Computed values

clean (10-10) surface of GaN, O atom (bonded to H and C; donating an H bond to N) of intact adsorbed acetic acid, areal coverage of 1.01 per square nanometer by r2SCAN ΔSCF on r2SCAN+rVV10 geometries (remark: not checked against measurements; at best metastable, as a reacted form is lower) => core-level O 1s binding-energy shift (relative to O bonded to H and C in gaseous AcOH) -3.69 eV, initial-state part of the O 1s shift (relative to O bonded to H and C in gaseous AcOH) -1.62 eV, final-state (screening) part of the O 1s shift (relative to O bonded to H and C in gaseous AcOH) -2.07 eV
gaseous RhI3, name: rhodium triiodide by ωB97M-V//ωB97X-D3(BJ) (remark: not checked against measurements; a ground state's spin is unsure) => vertical ionization energy 8.81 eV, adiabatic ionization energy (the cation is rearranged) 8.76 eV, adiabatic electron affinity 3.93 eV
polar HfO2 (Pca2_1, No. 29) with 12.5% La occupancy of the cation positions, the dopants grouped on adjoining sites and 3.12% of the O positions left empty to compensate, unstrained Hf28La4O62 supercell by DFT (LDA) (remark: not checked against measurements; the polar phase is strongly distorted) => mean optical permittivity 5.07
bare TiN(100) slab, reaction [C4H10O3P]* + Ru(tmm)(CO)3 → [C4H10O3P]Ru(tmm)(CO)2* + CO (Ru(tmm)(CO)3 = tricarbonyl(trimethylenemethane)ruthenium) at a full inhibitor layer of butylphosphonic acid (bound by BuPO3H2 → PC4H10O3* + ½ H2; 5.6 per nm²), less one molecule per cell,, lateral cell area 1.78 nm², under 10 Pa of gas by transition-state theory on optB88-vdW//r2SCAN+rVV10 (remark: not checked against measurements; from a constrained structure, not a true saddle; the final products' energy is unknown; with estimated vibrations) => log10 of the net rate per site in s⁻¹, ignoring competing reactions (150 °C) -43.1, log10 of the net rate per site in s⁻¹, ignoring competing reactions (250 °C) -35.3, log10 of the net rate per site in s⁻¹, ignoring competing reactions (350 °C) -30.0
substitutional Cu at a top-layer Si site of the Si-terminated TaSi2(10-12) surface by BEEF-vdW on rescaled rev-vdW-DF2 geometries (remark: the same calculation in rev-vdW-DF2 missed its lab check on pure metals; metastable, as a structure with a displaced host atom lies lower) => substitution energy (Cu taken from solid Cu, Si returned to solid Si) 1.58 eV, segregation energy (from the like site 4.2 Å deep, negative if this site is favored) 0.25 eV
amorphous InGaZnO4 bearing 6.9 OH per nm², with adsorbed AsH3, associative (non-dissociative) adsorption at 0.86 nm⁻² by r2SCAN+rVV10 (remark: one small patch, and a learned potential made the glass; the surface is metastable, as it has a lower form) => shortest bond from adsorbate As to surface Ga 3.03 Å, largest change in As-H bond length on adsorption -0.011 Å
hydroxylated monoclinic ZrO2(-111), with 4.5 bridging OH per nm², surface Zr atom (bonded to 6 O; 1.4 Å below the adsorbate-free surface's top heavy atom) beside intact adsorbed acetic acid, coverage 0.75 per nm² by PBEsol ΔSCF on r2SCAN+rVV10 geometries (remark: its lab check passed, but had no case like this; its calibration, in a metal, may not carry over; at best metastable, as a reacted form is lower; a bond of the surface opens; less sure for a transition metal in a compound) => core-level Zr 3d5/2 binding energy (from the vacuum level of the adsorbate-free surface, calibrated to one measured line) 186.07 eV
B2 adsorbed on Si-terminated NiSi2(111) by RPBE//rev-vdW-DF2 (remark: the same calculation in rev-vdW-DF2 missed its lab check) => formation energy (against BH3(g) and H2(g)) 0.30 eV
amorphous Al2O3 with 7.2 OH per nm², reaction [C2H5O]* + Mo(CO)6 → [C2H5O]Mo(CO)5* + CO at a full inhibitor layer of ethanol (bound by EtOH + OH* → C2H5O* + H2O; 5.4 per nm²), less one molecule per cell,, 1.11 nm² cell by optB88-vdW//r2SCAN+rVV10 (remark: not checked against measurements; one patch of a glass that a learned potential made; the slab has a lower form) => transition-state energy (relative to the separated reactants) 0.83 eV, activation barrier (from the adsorbed state) 1.78 eV, reaction energy (from the separated reactants to the adsorbed products) 0.30 eV, reaction energy (from the separated reactants to the separated products) 0.31 eV
aqueous-phase rupture of the Si–O linkage in Si(OH)2F-OSiH3, a cluster mimicking SiO2, by OH⁻ in the presence of N(CH3)4⁺, 3 additional explicit water molecules, 1 M preassociated etchant, alternative associative pathway, not the lowest path found by LC-ωPBE-D3(BJ)/SMD//B3LYP-D4 (remark: this method missed its lab check) => Gibbs energy barrier at 25 °C (largest rise from the reactants or any minimum reached first) 59.1 kJ/mol
c-Si, substitutional cobalt dopant (CoSi), charge 0, spin 1/2, about C3v symmetry, nucleus: Si with 1 Co at 2.33 Å and 3 Si at 2.34 to 2.38 Å, 2.33 Å from the atom with the most spin, mean of 3 alike by DD-PBE0 on HSE06 geometries (remark: not fully relaxed; may be spin-contaminated) => net spin on the atom (in its Voronoi cell) -0.042 electrons
the reaction IrH(PF3)4(g) + 1/3 Si3H8(g) → IrSi(s) + 4 PF3(g) + 11/6 H2(g) by rev-vdW-DF2 (remark: this method missed its lab check, putting depositions too far uphill) => electronic reaction energy 0.42 eV, reaction free energy with each gas at 1 bar (200 °C) -2.96 eV, reaction free energy with each gas at 1 bar (300 °C) -3.59 eV, reaction free energy with each gas at 1 bar (400 °C) -4.22 eV
bixbyite In2O3 (space group Ia-3), Rh on In's site, S6-symmetric In site, neutral by DFT-r2SCAN => displacement of Rh from the lattice site 0.00 Å
zinc blende Al0.67Sc0.33N with Gd on 16.7% of the cation sites, stress-free, one quasi-random Al24Sc16Gd8N48 cell by DFT (LDA) (remark: not checked against measurements) => lattice constant a 4.640 Å
alpha-GeTe (space group R3m), substitutional platinum on the germanium site (PtGe) by DD-RSH-CAM (remark: this charge state isn't settled) => distance from the Pt atom to its nearest neighbour, Te (charge 0) 2.68 Å, displacement of the Pt atom from the lattice site (charge 0) 0.17 Å, distance from the Pt atom to its nearest neighbour, Ge (charge -2) 2.61 Å, displacement of the Pt atom from the lattice site (charge -2) 2.08 Å
amorphous indium-zinc oxide (2:1 In:Zn), O atom (bonded to 3 In and 1 Zn; 2.33 Å from the defect) at an O vacancy (charge +2; the missing O was bonded to 3 In and 1 Zn; nearest metals Zn at 1.9 Å, In at 2.3 Å, In at 2.6 Å, In at 2.7 Å and In at 3.2 Å) by HSE06 on r2SCAN geometries (remark: such values missed their lab check; a learned potential made the glass) => quadrupole coupling C_Q of ¹⁷O 3.10 MHz
bare (110) face of tungsten, H2O adsorbed on a full inhibitor layer of hexamethyldisilazane (bound by SiMe3(NHSiMe3) → Si2C6H18N* + ½ H2; 2.0 per nm²), 1.48 nm² supercell by transition-state theory on r2SCAN+rVV10 (remark: this method missed its lab check on layers' densities and losses; includes a rearrangement of the surface; some of the layer's molecules broke further as it was packed) => Arrhenius activation energy of molecular desorption (250 °C) 0.60 eV, log10 of the prefactor of molecular desorption in s⁻¹ (250 °C) 16.8, log10 of the rate constant of molecular desorption in s⁻¹ (150 °C) 9.6, log10 of the rate constant of molecular desorption in s⁻¹ (250 °C) 11.0, log10 of the rate constant of molecular desorption in s⁻¹ (350 °C) 11.9, log10 of the rate constant of molecular desorption in s⁻¹ (450 °C) 12.6
bare (0001) face of ruthenium, reaction Hf(MeCp)2Me(OMe) → C14H19HfO* + H* (by C-H scission; Hf(MeCp)2Me(OMe) = methoxo(methyl)bis(methylcyclopentadienyl)hafnium) at a full inhibitor layer of 3-hexyne (bound by hexyne → C6H9* + ½ H2; 3.2 per nm²), 1.57 nm² supercell by rev-vdW-DF2//r2SCAN+rVV10 (remark: not checked against measurements; a product has no bond to the surface, and might desorb) => reaction energy (from the separated reactants to the adsorbed products) 0.67 eV
gas-phase reaction HfCl4(PMe3) → HfCl4 + PMe3 by ωB97M(2)//PBE0-D3(BJ) (remark: not checked against measurements) => bond dissociation enthalpy at 298 K 101.3 kJ/mol
gas-phase dissociative electron attachment e⁻ + MoO2(NEt2) → MoO2 + NEt2⁻ by r2SCAN-D4//ωB97X-D3(BJ) (remark: not checked against measurements) => thermochemical threshold energy at 0 K 3.17 eV
wurtzite AlN with 25% Ca and 25% Zr on the cation sublattice, σ = 0, single SQS configuration, Al24Ca12Zr12N48 by DFT-PBEsol => longitudinal sound speed along c at open circuit 6.93 km/s
neutral Zn atom interacting with a neutral Te atom in vacuum, collision: head-on, energy: CM frame, electronic state: lowest found by scalar-relativistic r2SCAN (remark: not checked against measurements) => distance of closest approach (at 1000 eV) 0.640 Å, distance of closest approach (at 3000 eV) 0.4589 Å
zinc-blende GaP, zinc at an interstitial site (Zn_i) by DFT-HSE06 (remark: a lower state may be missing; the guest may have taken a host atom's site; this method missed its lab check) => transition level above valence band (+2/0) 1.27 eV, transition level below conduction band (+2/0) 0.99 eV
TiN(111), with a full layer of O in the places of the next N, and H on one O in three versus amorphous HfO2 with 6.7 OH per nm², initial uptake of tetrakis(dimethylamido)hafnium after the inhibitor butanethiol (100 Pa; a full layer wherever it stays), precursor at 10 Pa by transition-state theory on optB88-vdW//r2SCAN+rVV10 (no better than guessing on published processes) (remark: r2SCAN+rVV10 missed its lab check on sticking probabilities; first steps on ideal surfaces, not a film's selectivity; one patch of a glass that a learned potential made; the limits are for a further step that takes 1 s or no time; this approach missed its lab check on selectivity; uptake on HfO2 may be too low; uptake on oxidised TiN is rough) => lower limit of log10 of the uptake rate on oxidised TiN over that on HfO2 (150 °C) 0.0, lower limit of log10 of the uptake rate on oxidised TiN over that on HfO2 (250 °C) 0.0, lower limit of log10 of the uptake rate on oxidised TiN over that on HfO2 (350 °C) 0.0, upper limit of log10 of the uptake rate on oxidised TiN over that on HfO2 (150 °C) 3.3, upper limit of log10 of the uptake rate on oxidised TiN over that on HfO2 (250 °C) 4.9, upper limit of log10 of the uptake rate on oxidised TiN over that on HfO2 (350 °C) 5.9
hexagonal SiC (space group P63mc), substitutional Sn on the Si site at the (4,4) quadruple Shockley stacking fault on the (0001) plane, polytype 4H, Zhdanov numbers along the outward normal of the Si face, net charge 0 by r2SCAN (VASP) => relaxation volume (far from the fault) 9.7 Å³
CO adsorbed on Si/Ti-terminated C54-TiSi2(131) (axes a < b < c) by r2SCAN+rVV10//rev-vdW-DF2 (remark: the same calculation in rev-vdW-DF2 missed its lab check on binding energies) => harmonic free energy of adsorption at 10 Pa (200 °C) -0.71 eV, harmonic free energy of adsorption at 10 Pa (300 °C) -0.47 eV, harmonic free energy of adsorption at 10 Pa (400 °C) -0.22 eV
diamond-cubic Ge (space group Fd-3m), magnesium at an interstitial site (Mg_i), N_defect = 1e20 cm^-3, charge state +2, free-carrier scattering omitted by r2SCAN + T-matrix and Boltzmann transport (remark: this method missed its lab check on dopants that give free carriers) => lattice thermal conductivity at 200 K 73.0 W/(m K), lattice thermal conductivity at 400 K 36.7 W/(m K), lattice thermal conductivity at 600 K 24.5 W/(m K)
reaction Ti(N(CH3)2)2Cl2* → Ti(CH3NCH2)(N(CH3)2)Cl2* + H* on Al-terminated γ-TiAl(110) by r2SCAN+rVV10//rev-vdW-DF2 (remark: the same calculation in rev-vdW-DF2 missed its lab check; the slab's lower magnetic state isn't used) => activation barrier from the adsorbed reactant 1.41 eV, energy of the transition state relative to the gas-phase reactant -1.10 eV
baddeleyite-type HfO2, substitutional carbon on the oxygen site (CO), lowest-energy configuration for each charge state by DD-r2SCAN (remark: not checked against measurements) => lowest principal value of the elastic dipole (positive if it expands the crystal) (charge -2, Fermi level at the valence band top) 6.3 eV, middle principal value of the elastic dipole (positive if it expands the crystal) (charge -2, Fermi level at the valence band top) 9.4 eV, highest principal value of the elastic dipole (positive if it expands the crystal) (charge -2, Fermi level at the valence band top) 17.8 eV
amorphous indium gallium zinc oxide (In:Ga:Zn = 4:2:3 in atomic ratio) with interstitial hydrogen, charge: -1, H–Zn bond: 1.58 Å, H–In bond: 2.01 Å, nearest O to H: 2.60 Å by DFT-r2SCAN (remark: a learned potential made the glass; this method's wavenumbers just missed their lab check) => highest harmonic wavenumber of H 1748 cm-1, Bader charge of H -0.42 e
bare m-WO3(001) surface, ordered monolayer of the alcohol C12H26O (R-OH → RO* + H*, R = dodecyl, H* on a surface anion), areal density 3.69 nm⁻², 2-molecule supercell by BEEF-vdW on rev-vdW-DF2 geometries (remark: not checked against measurements; protons moved, so the layer isn't quite the equation's product) => reaction energy per molecule (from the uncoated surface and the gas, negative if favourable) -1.59 eV
V_O in amorphous Ga-Zn-O (Ga:Zn = 1:2 at. ratio), structure 6, 156 atoms per cell by HISS + transition-state theory with r2SCAN prefactors (remark: a learned potential made the glass; not checked against measurements) => log10 of the defect's diffusivity in cm²/s (charge +2, at 100 °C) -16.7, log10 of the defect's diffusivity in cm²/s (charge +2, at 200 °C) -13.6, log10 of the defect's diffusivity in cm²/s (charge +2, at 300 °C) -11.5, log10 of the defect's diffusivity in cm²/s (charge +2, at 400 °C) -10.1